alpha-GaN, Fe substituting for Ga next to a N vacancy, charge +2, spin 2, about Cs symmetry, nucleus: Ga with 4 N at 1.94 to 1.96 Å, 3.09 Å from the atom with the most spin, mean of 2 alike by HSE06 → quadrupole coupling eQVzz/h of ⁶⁹Ga 4.53 MHz, field-gradient asymmetry η 0.24, net spin on the atom (in its Voronoi cell) 0.008 electrons, net s spin on the atom (in its PAW sphere) 0.002 electrons, net p spin on the atom (in its PAW sphere) 0.005 electrons, net d spin on the atom (in its PAW sphere) 0.003 electrons